First-principles data

formula & space group & case & method & remark & result \\
\hline
SiBCN (amorphous, 8 at% H, model formula Si28B24N54C8H10) & - & one triplet O2 molecule, energetically preferred site in one glass model, centered 2.82 Å from the nearest atom of the unperturbed network, closest approach O–H at 2.57 Å & r2SCAN on r2SCAN+rVV10 geometries & not checked against measurements; the glass is a bond-switching model; the search can miss sites where the gas takes an electron or reacts & E_sol (vs. free gas, < 0 if bound) -0.12 eV \\
Al3Sc & Pm-3m & Na on Sc's site, rich limits set by the pure elements or spontaneous vacancies, ignoring other compounds & RPBE on r2SCAN geometries & not checked against measurements & dissolution energy of Na from bulk Na (Al-rich) 0.72 eV; dissolution energy of Na from bulk Na (Sc-rich) 2.47 eV \\
hexagonal Re & P6_3/mmc, hexagonal & Co on a lattice site (Co_Re) & DFT-r2SCAN & not checked against measurements & impurity formation energy of Co with μ_Co = E_bulk(Co) 0.30 eV \\
cubic NiAl & Pm-3m, cubic & Pt substitutional on Al (Pt_Al), Δμi ≤ 0 and vacancy E_f ≥ 0 as the only bounds on the rich limits, no limits from other compounds & PBEsol on r2SCAN geometries & not checked against measurements & dissolution energy of Pt from bulk Pt (Ni-rich) -0.65 eV; dissolution energy of Pt from bulk Pt (Al-rich) 0.47 eV \\
hexagonal Ti2AlC & P6_3/mmc, hexagonal & interstitial O (O_i), lowest-energy site, O coordinated by 3 Al and 2 Ti, O from H2O with H2 as by-product & RPBE on rescaled r2SCAN geometries & not checked against measurements & solution energy E_sol excluding zero-point energy -0.92 eV; solution energy including r2SCAN zero-point energy -1.14 eV \\
extra Na atom in ordinary-density amorphous SiO2 built by bond switching & - & charge state 0, averaged over the lowest-energy site in each cell & r2SCAN+rVV10 on r2SCAN geometries & not checked against measurements; the glass is a bond-switching model; charge or spin leaves the guest in some cells & E_sol vs. bulk Na 0.57 eV; solution energy relative to a free Na atom -0.56 eV \\
an extra Ga atom in hydrogenated amorphous silicon carbonitride (SiCN:H) with 21% H & - & charge +2, Fermi level at mid-gap, mean over cells' lowest sites & DD-PBE0 on r2SCAN geometries & not checked against measurements; the glass is a bond-switching model; the guest binds to a flaw of the glass in some cells; the glass settled further in some cells & solution energy relative to a free Ga atom -1.22 eV \\
tetragonal IrO2 & P4_2/mnm, tetragonal & hydrogen trapped by the oxygen vacancy, 3 Ir and 1 O around the H atom, energy to form the vacancy counted, H2 gas as the H source, removed O placed in a pure O reservoir & RPBE on rescaled r2SCAN geometries & not checked against measurements & solution energy E_sol excluding zero-point energy 2.46 eV; solution energy including r2SCAN zero-point energy 2.50 eV \\
cubic Ni3Al & Pm-3m, cubic & boron trapped by the nickel vacancy, B coordination: 5 Ni, vacancy E_f included, B ref.: B2H6 with H2 evolved, Ni ref.: pure element & DFT-r2SCAN & not checked against measurements; run without spin, though r2SCAN would give the crystal moments & solution energy E_sol excluding zero-point energy 0.52 eV; zero-point-corrected energy of solution ΔE_sol 0.18 eV \\
amorphous phase of Si2N2O & - & one Kr atom, energetically preferred site in one glass model, centered 2.52 Å from the nearest atom of the unperturbed network, closest approach Kr–O at 2.74 Å & r2SCAN+rVV10 & not checked against measurements; a learned potential made the glass & E_sol (vs. free gas, < 0 if bound) 0.96 eV; ZPE correction to the solution energy 0.02 eV \\
hexagonal Ti & P6_3/mmc, hexagonal & C–vacancy complex, C coordinated by 6 Ti, vacancy formation energy included, C from CH4 releasing H2 & DFT-r2SCAN & not checked against measurements; a site further from the vacancy may bind it more & solution energy E_sol excluding zero-point energy 1.75 eV; zero-point-corrected energy of solution ΔE_sol 1.19 eV \\
excess Na atom in non-crystalline Si4O5N2 & - & total charge +1, EF halfway between the band edges, sample mean over cells with the metal at each cell's lowest-energy site & DFT-r2SCAN & not checked against measurements; a learned potential made the glass & E_sol vs. bulk Na -1.45 eV; solution energy relative to a free Na atom -2.53 eV \\
hexagonal Zr & P6_3/mmc, hexagonal & Ag on a lattice site (Ag_Zr) & RPBE on r2SCAN geometries & not checked against measurements & impurity formation energy of Ag with μ_Ag = E_bulk(Ag) 0.16 eV \\
organosilicate glass (SiCOH) with 25% of the bridging O atoms replaced by CH2 (Si32C16O48H32 supercell) & - & one CO2 molecule, energetically preferred site in one glass model, centered 2.7 Å from the nearest atom of the unperturbed network, closest approach O–H at 2.53 Å & r2SCAN+rVV10 & not checked against measurements; the glass is a bond-switching model & E_sol (vs. free gas, < 0 if bound) -0.44 eV; ZPE correction to the solution energy 0.02 eV \\
Mo2N & I41/amd & Co on Mo's site & DFT-r2SCAN & not checked against measurements; the host's order may not be its lowest; the perfect host can distort, which makes this less sure; may not be converged with the cell's size & heat of solution of cobalt (references: bulk Co and bulk Mo) 0.34 eV \\
cubic OsAl & Pm-3m, cubic & boron trapped by the aluminum vacancy, B with 8 Os and 6 Al neighbors, incl. vacancy formation, μ_B from α-rhombohedral B, μ_Al from pure Al & r2SCAN+rVV10 on rescaled r2SCAN geometries & not checked against measurements & solution energy E_sol excluding zero-point energy 2.17 eV \\
amorphous SiOCN with 11% H (modelled as Si40O40N18C10H14) & - & one CH4 molecule, at one cell's lowest site, centred 2.76 Å from the nearest atom of the undisturbed glass, closest contact H to H 2.38 Å & rev-vdW-DF2 on r2SCAN+rVV10 geometries & not checked against measurements; the glass is a bond-switching model & E_sol (vs. free gas, < 0 if bound) -0.31 eV \\
orthorhombic NiSi & Pnma, orthorhombic & Na substitutional on Si (Na_Si) & optB86b-vdW on r2SCAN geometries & not checked against measurements & heat of solution of sodium (references: bulk Na and bulk Si) 2.00 eV \\
hexagonal Ru & P6_3/mmc, hexagonal & B–vacancy complex, B coordinated by 8 Ru, vacancy formation energy included, B from B2H6 releasing H2 & r2SCAN+rVV10 on rescaled r2SCAN geometries & not checked against measurements & solution energy E_sol excluding zero-point energy 2.08 eV; solution energy including r2SCAN zero-point energy 1.69 eV \\
an extra Cu atom in amorphous Ti42Si8N50 & - & relaxed from the largest voids, mean over sites & RPBE on r2SCAN geometries & not checked against measurements; a learned potential made the glass & E_sol vs. bulk Cu 0.83 eV \\
a-SiCN:H (21 at.% H, Si46N32C26H28) & - & one HCl molecule, energetically preferred site in one glass model, centered 1.6 Å from the nearest atom of the unperturbed network, closest approach H–N at 1.92 Å & r2SCAN+rVV10 & not checked against measurements; the glass is a bond-switching model; bonds of the glass change; for the intact gas, which may also react with the glass; counted from a lower form of the glass & E_sol (vs. free gas, < 0 if bound) -0.65 eV; ZPE correction to the solution energy 0.05 eV \\
amorphous phase of Al3O3N & - & one He atom, energetically preferred site in one glass model, centered 2.26 Å from the nearest atom of the unperturbed network, closest approach He–O at 2.35 Å & PBE0-D3(BJ) on r2SCAN+rVV10 geometries & not checked against measurements; a learned potential made the glass & E_sol (vs. free gas, < 0 if bound) 0.32 eV \\
excess Re atom in non-crystalline Ti42C17N41 & - & largest-void insertion with ionic relaxation, mean of the per-site values & RPBE on r2SCAN geometries & not checked against measurements; a learned potential made the glass & E_sol vs. bulk Re 1.41 eV \\
x = 1.5 composition of a-SiOₓ modeled by Si44O66 & - & one H2 molecule, energetically preferred site in one glass model, centered 3.02 Å from the nearest atom of the unperturbed network, closest approach H–O at 2.67 Å & PBE0-D3(BJ) on r2SCAN+rVV10 geometries & not checked against measurements; the glass is a bond-switching model & E_sol (vs. free gas, < 0 if bound) -0.17 eV \\
excess Ru atom in non-crystalline Ta3N5 & - & total charge +4, EF halfway between the band edges, sample mean over cells with the metal at each cell's lowest-energy site & r2SCAN+rVV10 on r2SCAN geometries & not checked against measurements; a learned potential made the glass; the glass settled further in some cells & E_sol vs. bulk Ru 0.08 eV; solution energy relative to a free Ru atom -6.59 eV \\
an extra La atom in organosilicate glass (SiCOH) with one methyl group to three Si & - & charge 0, mean over cells' lowest sites & r2SCAN+rVV10 on r2SCAN geometries & not checked against measurements; the glass is a bond-switching model & E_sol vs. bulk La 0.41 eV; solution energy relative to a free La atom -3.80 eV \\
BPSG dielectric containing three boron and two phosphorus atoms per 14 silicon atoms (represented by Si28B6P4O75) & - & one NH3 molecule, energetically preferred site in one glass model, centered 2.17 Å from the nearest atom of the unperturbed network, closest approach N–B at 1.67 Å & r2SCAN on r2SCAN+rVV10 geometries & not checked against measurements; the glass is a bond-switching model & E_sol (vs. free gas, < 0 if bound) -0.82 eV \\
porous organosilicate glass (SiCOH) with two methyl groups to three Si (modelled as Si27C18O45H54) & - & one N2 molecule, at one cell's lowest site, centred 3.17 Å from the nearest atom of the undisturbed glass, closest contact N to H 2.91 Å & r2SCAN on r2SCAN+rVV10 geometries & not checked against measurements; the glass is a bond-switching model & E_sol (vs. free gas, < 0 if bound) -0.09 eV \\
hexagonal VN & P-6m2, hexagonal & Al substitutional on N (Al_N) & PBEsol on r2SCAN geometries & not checked against measurements; a structure wasn't relaxed in its final electronic state & solution energy of Al relative to bulk Al and N2 9.67 eV \\
densified amorphous SiO2 & - & one H2 molecule, at one cell's lowest site, centred 2.7 Å from the nearest atom of the undisturbed glass, closest contact H to O 2.47 Å & PBE0-D3(BJ) on r2SCAN+rVV10 geometries & not checked against measurements; the glass is a bond-switching model & E_sol (vs. free gas, < 0 if bound) -0.10 eV \\
Ti3SiC2 & P63/mmc & Ru on Ti's site, the lowest of the inequivalent sites & DFT-r2SCAN & not checked against measurements & heat of solution of ruthenium (references: bulk Ru and bulk Ti) 1.99 eV \\
non-crystalline silicon oxycarbide containing 9 atom % C but no H (simulation cell Si42C10O64) & - & one H2 molecule, energetically preferred site in one glass model, centered 2.92 Å from the nearest atom of the unperturbed network, closest approach H–O at 2.63 Å & r2SCAN+rVV10 & not checked against measurements; the glass is a bond-switching model & E_sol (vs. free gas, < 0 if bound) -0.12 eV; ZPE correction to the solution energy 0.07 eV \\